| crystal | symmetry | method | remark | formation energy [eV atom⁻¹] |
|---|---|---|---|---|
| Sc3Au2Ga4 | #12 | HSE | - | -0.75 |
| NbPd3Ge2 | P63/mmc | AM05 | - | -0.42 |
| Co3Cu5 | #123 | r²SCAN | - | 0.12 |
| Mg2La2Sb2N | #139 | LDA | - | -1.12 |
| ZrV3Co4Ge4 | #6 | GGA-PBEsol | - | -0.46 |
| Mo2Nb2CN | #156 | MACE-MPA-0 (machine-learned potential) | - | -0.39 |
| Pb3Se4 | #12 | HSE | doubtful: it includes the strain energy of another functional's geometry | -0.33 |
| tristrontium dibismuthide | #167 | MS1 | doubtful: it includes the strain energy of another functional's geometry | -0.86 |
| MoNbSe2Te2 | #156 | BEEF-vdW | - | -0.40 |
| Lu2AsTe | #164 | GGA-PBEsol | - | -1.32 |
| Pd8Si2Bi | #12 | r²SCAN | - | -0.51 |
| Ba6MgAu | #139 | HSE | - | -0.15 |
| Au2In2S3Te | #5 | PET-OMat-S (machine-learned potential) | - | -0.31 |
| SrAu2S2 | P-3m1 | PET-OMAD-S (machine-learned potential) | - | -0.70 |
| RbCdBiBr6 | #149 | GGA-PBEsol | - | -1.16 |
| Sr2ZrO2Se2 | #139 | GGA-PBEsol | - | -2.59 |